FeSn2C6P6 [P-31m] by rVV10 → formation energy 0.92 eV/atom
LiZn₂GaS₄ [I-42m, #121], -2.4% (100) biaxial strain, out-of-plane dimension fixed by HSE06 hybrid DFT → calculated direct band gap 3.925 eV, energy relative to the unstrained structure 10.54 meV per atom, mean in-plane stress (negative in compression) -3.562 GPa
alpha-ZrCr₂ by r2SCAN meta-GGA (remark: without LO-TO splitting) → maximum zone-center phonon frequency (no LO-TO splitting) 329 cm-1
V₃RhPt₄ [Amm2, #38], 16 GPa by OFR2 → N(E) within ~0.2 eV of E_F 0.954 states/eV per atom